DFT results

PBEsol gives a (110)-oriented surface of cadmium zinc telluride Cd3ZnTe4 [Pmc2_1] (8.6 Å thick film) a calculated energy gap of 1.55 eV. B3LYP predicts that CaCu3Si4O12 [Im-3] has a calculated energy gap of 4.07 eV.